{"compound": "SnTi2", "space_group": "Cmcm", "method": "hybrid DFT (HSE06)", "density of states within about 0.2 eV of the Fermi level [states/eV per atom]": 0.804}
{"compound": "ordered Ge2.5Si1.5C(010) surface", "space_group": "Imm2", "system": "slab thickness = 5.4 Å", "method": "r²SCAN+SOC", "density of states within about 0.2 eV of the Fermi level [states/eV per atom]": 0.241}
{"compound": "IrScY(10-10) surface", "space_group": "P-62m", "system": "slab thickness = 18.3 Å", "method": "hybrid DFT (HSE06)", "density of states within about 0.2 eV of the Fermi level [states/eV per atom]": 0.850}
{"compound": "MoNb2Se6", "space_group": "C2/m", "system": "two-dimensional structure, number of layers: 1", "method": "DFT (r2SCAN)", "density of states within about 0.2 eV of the Fermi level [states/eV per atom]": 0.319}
{"compound": "Ga3InPSb3", "space_group": "P1", "method": "r²SCAN+SOC", "density of states within about 0.2 eV of the Fermi level [states/eV per atom]": 0.023}
{"compound": "Sc4SnC2Se", "space_group": "P-6m2", "system": "(11-20) surface, 3.4 Å film", "method": "DFT (r2SCAN)", "remark": "doubtful", "density of states within about 0.2 eV of the Fermi level [states/eV per atom]": 0.047}
{"compound": "VTi2C3(100) surface", "space_group": "I4/mmm", "system": "slab thickness = 6.0 Å", "method": "DFT (PBEsol)", "density of states within about 0.2 eV of the Fermi level [states/eV per atom]": 0.519}
{"compound": "NbHfTiC3(110) surface", "space_group": "I4mm", "system": "slab thickness = 4.5 Å", "method": "DFT (PBEsol)", "density of states within about 0.2 eV of the Fermi level [states/eV per atom]": 0.315}
{"compound": "Co2La3Si2N3(100) surface", "space_group": "I4/mmm", "system": "slab thickness = 5.7 Å", "method": "DFT (r2SCAN)", "density of states within about 0.2 eV of the Fermi level [states/eV per atom]": 0.507}
{"compound": "AlMg4Ca5", "space_group": "P4/mmm", "method": "TM", "density of states within about 0.2 eV of the Fermi level [states/eV per atom]": 0.780}
{"compound": "AlCu2Ba(010) surface", "space_group": "Pmmn", "system": "slab thickness = 13.9 Å", "method": "DFT (PBEsol)", "remark": "doubtful", "density of states within about 0.2 eV of the Fermi level [states/eV per atom]": 0.587}
{"compound": "Ga6RhSr2", "system": "(10-10)-oriented slab, ~10 Å thick, indexed on the ordered crystal's axes, outermost Ga replaced by In", "method": "DFT (r2SCAN)", "density of states within about 0.2 eV of the Fermi level [states/eV per atom]": 0.458}
{"compound": "CuGaGe", "space_group": "F-43m", "system": "(110) surface, 4.1 Å film", "method": "DFT (PBEsol)", "remark": "doubtful", "density of states within about 0.2 eV of the Fermi level [states/eV per atom]": 0.451}
{"compound": "Pd4PtFe5", "space_group": "P4/mmm", "method": "DFT (PBEsol)", "density of states within about 0.2 eV of the Fermi level [states/eV per atom]": 0.637, "spin polarisation near the Fermi level [%]": -52.74, "shear modulus (Hill average) [GPa]": 95.91, "Young's modulus (Hill average) [GPa]": 248.5, "elastic constant C11 [GPa]": 374.4, "elastic constant C12 [GPa]": 80.69}
{"compound": "Ta2Y2C3(001) surface", "space_group": "C2/m", "system": "slab thickness = 5.4 Å", "method": "hybrid DFT (HSE06)", "density of states within about 0.2 eV of the Fermi level [states/eV per atom]": 0.440}
{"compound": "SnInPt4Ba2", "space_group": "P-3m1", "method": "DFT (r2SCAN)", "remark": "doubtful", "density of states within about 0.2 eV of the Fermi level [states/eV per atom]": 0.422}
{"compound": "Cu2Ni3Sn2", "space_group": "Cm", "system": "(010) surface, 9.7 Å film", "method": "DFT (r2SCAN)", "density of states within about 0.2 eV of the Fermi level [states/eV per atom]": 0.650}
{"compound": "Cu2Sb-type MnAlGe", "space_group": "P4/nmm", "method": "DFT (LDA)", "density of states within about 0.2 eV of the Fermi level [states/eV per atom]": 0.586, "spin polarisation near the Fermi level [%]": -16.51, "largest spin moment on one atom [μB]": 2.161, "experiment": "ordered moment 1.7 μB (Cu2Sb type, for Mn, M(I) site)"}
{"compound": "SnPdRh2", "space_group": "I4/mmm", "method": "DFT (PBEsol)", "density of states within about 0.2 eV of the Fermi level [states/eV per atom]": 1.291, "mean Fermi velocity [10⁵ m/s]": 2.609}
{"compound": "Ba5Ca", "space_group": "P4/mmm", "system": "(101) surface, 13.7 Å film", "method": "hybrid DFT (HSE06)", "density of states within about 0.2 eV of the Fermi level [states/eV per atom]": 1.241}
{"compound": "Pd2Cr3", "system": "(110)-oriented slab, thickness ≈ 8 Å", "method": "vdW-DF-C09", "density of states within about 0.2 eV of the Fermi level [states/eV per atom]": 0.920}
{"compound": "CuNi3Co2(0001) surface", "space_group": "P-3m1", "system": "slab thickness = 6.1 Å", "method": "DFT (r2SCAN)", "density of states within about 0.2 eV of the Fermi level [states/eV per atom]": 0.910, "largest spin moment on one atom [μB]": 2.017}
{"compound": "Au5Cu", "system": "(010) film, about 8 Å thick ({11-20} on the underlying hexagonal axes), with Ag for the outermost Au", "method": "HISS", "remark": "doubtful", "density of states within about 0.2 eV of the Fermi level [states/eV per atom]": 0.303}
{"compound": "Ir2RuY4(0001) surface", "space_group": "R-3m", "system": "slab thickness = 15.5 Å", "method": "DFT (r2SCAN)", "density of states within about 0.2 eV of the Fermi level [states/eV per atom]": 0.533}